{"formula": "tetragonal Sr3Ga2O6", "sg": "I4/mmm, No. 139", "case": "Li replacing Sr, site 4e at 0 0 0.18", "xc": "r²SCAN with HSE06 band edges", "remark": "further charges may be stable", "number of singly occupied orbitals in the 0 charge state": 1, "number of singly occupied orbitals in the -1 charge state": 0.00}
{"formula": "Ti2Ni2GaSb", "sg": "I-42d", "case": "(101) surface, ending in half a plane of Ni over TiSb, Ni and TiGa, from the bulk band edges", "xc": "r2SCAN meta-GGA", "CBM depth below vacuum [eV]": 3.9}
{"formula": "α-quartz SiO2", "sg": "P3221, No. 154", "case": "complex formed by Mg replacing Si and an O vacancy defect", "xc": "r2SCAN meta-GGA", "remark": "the host may rearrange around Mg_Si(0)", "complex binding energy for (Mg(Si)–Vac(O))^{0} from Mg(Si)^{0} + Vac(O)^{0} (energy cost of separating the pair) [eV]": 5.36}
{"formula": "zinc-blende InP", "sg": "F-43m", "case": "Mg on In's site next to Sn on In's site", "xc": "HSE06 hybrid DFT", "complex binding energy for Fermi level at the valence band maximum (energy cost of separating the pair) [eV]": 0.30, "complex binding energy for Fermi level in the middle of the gap (energy cost of separating the pair) [eV]": 0.30, "complex binding energy for Fermi level at the conduction band minimum (energy cost of separating the pair) [eV]": 0.30, "complex binding energy for neutral pair from neutral constituents (energy cost of separating the pair) [eV]": 1.65}
{"formula": "monoclinic C2H4K2N2O5", "sg": "P21/c, No. 14", "xc": "HSE06 hybrid DFT", "calculated E_g (monolayer) [eV]": 4.55}
{"formula": "monoclinic K3CeP2S8", "sg": "P21/c, No. 14", "case": "(1 2 -1) slab, top layer K4S2, then K2Ce2S10, from the bulk band edges", "xc": "r²SCAN+rVV10", "CBM depth below vacuum [eV]": 3.1}
{"formula": "Ge", "case": "complex formed by B on a lattice site and H at an interstitial site", "xc": "HSE06 hybrid DFT", "remark": "shallow levels aren't counted", "sole stable charge state q [e]": 0}
{"formula": "tetragonal CuPN2", "sg": "I-42d, No. 122", "case": "(1 0 2) slab, top layer N, then Cu2P2N2", "xc": "r2SCAN meta-GGA", "E_vac − E_F [eV]": 5.5}
{"formula": "Ti0.5Sc0.5B2", "sg": "P6/mmm", "case": "random alloy", "xc": "r2SCAN meta-GGA", "mean nearest-neighbor Ti–B bond distance [Å]": 2.44, "mean nearest-neighbor Sc–B bond distance [Å]": 2.47}
{"formula": "orthorhombic Hf3ZrGa2", "sg": "Fmm2, No. 42", "case": "(0 0 1) slab, top layer Zr, then 2 Ga", "xc": "r2SCAN meta-GGA", "E_vac − E_F [eV]": 3.3}
{"formula": "monoclinic BaSrAs6", "sg": "Cm, No. 8", "case": "(0 0 1) slab, top layer Ba, then As and, on the other side, top layer Sr, then 3 As", "xc": "r²SCAN+rVV10", "averaged surface energy E_surf [J m-2]": 0.52, "directionally averaged mean tensile surface stress f [N/m]": 0.0}
{"formula": "CuInGeSe4", "sg": "I-4", "case": "Nd on In's site", "xc": "HSE06 hybrid DFT", "remark": "4f levels left out", "(0/2-) defect level above the top of the valence band [eV]": 1.69, "(0/2-) defect level below the bottom of the conduction band [eV]": 0.05}
{"formula": "monoclinic MnSiO3", "sg": "C2/c, No. 15", "case": "(0 1 0) slab, top layer MnO2, then Mn, from the bulk band edges", "xc": "r²SCAN+U", "CBM depth below vacuum [eV]": 2.7}
{"formula": "LaGeBO5 stillwellite", "sg": "P31, No. 144", "case": "La vacancy defect", "xc": "r²SCAN with HSE06 band edges", "remark": "further charges may be stable", "number of singly occupied orbitals in the +1 charge state": 0.00, "number of singly occupied orbitals in the -1 charge state": 0.00, "number of singly occupied orbitals in the -2 charge state": 1, "number of singly occupied orbitals in the -3 charge state": 0.00}
{"formula": "rhombohedral Fe6Si", "sg": "R-3m, No. 166", "case": "(10-17) slab, top layer Fe6Si, then Fe6Si", "xc": "r2SCAN meta-GGA", "E_vac − E_F [eV]": 4.7}
{"formula": "LaP3O9", "sg": "C2221", "case": "(110) surface, ending in LaO over 2 O, from the bulk band edges", "xc": "r2SCAN meta-GGA", "CBM depth below vacuum [eV]": 1.4}
{"formula": "trigonal MgZnSe2", "sg": "P3m1, No. 156", "case": "Al replacing Zn, in the growth that favours it most", "xc": "r²SCAN+rVV10 with HSE06 band edges", "E_form (E_F at midgap) [eV]": -0.42}
{"formula": "tetragonal SmCuP2", "sg": "I4/mmm, No. 139", "case": "(1 0 5) slab, top layer half a layer of P, then Cu", "xc": "r2SCAN meta-GGA", "specific surface energy [J m-2]": 1.0}
{"formula": "cubic CaF2", "sg": "Fm-3m, No. 225", "case": "complex formed by Na replacing Ca and O replacing F", "xc": "r2SCAN meta-GGA", "(1-/2-) defect level above the top of the valence band [eV]": 4.10}
{"formula": "monoclinic Cs3Y(PO4)2", "sg": "P21, No. 4", "case": "Zr replacing Y, site 2a at 0.16 0.15 0.66", "xc": "r²SCAN with HSE06 band edges", "zero-phonon energy for hole capture at a centre of charge 0 [eV]": 5.21, "reorganization energy for hole capture by the q = 0 defect [eV]": 1.60, "mean phonon energy E_ph for capture of a hole by the 0 charge state [meV]": 67, "lower bound to the Huang-Rhys S factor for hole capture at a centre in charge state 0": 23.8, "classical nonradiative hole-trapping barrier (defect charge 0 before capture) [eV]": 2.05, "peak photon energy emitted if hole capture by the 0 charge state is radiative [eV]": 3.62}
{"formula": "β-Si3N4", "sg": "P63/m", "case": "P on Si's site next to a vacancy of Si", "xc": "PBE0", "remark": "P_Si–v_Si(-5) may not be converged; P_Si–v_Si can rearrange into a lower defect; v_Si(-4) may not be converged; v_Si can rearrange into a lower defect", "complex binding energy for (P(Si)–Vac(Si))^{5-} from P(Si)^{1-} + Vac(Si)^{4-} (energy cost of separating the pair) [eV]": -0.47}
{"formula": "cubic In3AlSb4", "sg": "P-43m, No. 215", "case": "(2 1 0) slab, top layer Sb, then 2 In, from the bulk band edges", "xc": "r²SCAN+rVV10", "valence band maximum below the vacuum level [eV]": 4.5}
{"formula": "CsBa2Ta3O10", "sg": "P4/mmm", "case": "self-trapped electron", "xc": "r2SCAN meta-GGA", "remark": "no self-trapped carrier was found", "energy gain upon self-trapping [eV]": 0.00}
{"formula": "ScZrN2", "sg": "P4/mmm", "case": "dilute Ni solute", "xc": "r2SCAN meta-GGA", "remark": "it replaces Sc; with a chemical potential of -3.49 eV for the replaced atom", "enthalpy of solution from the pure element [eV]": 1.40}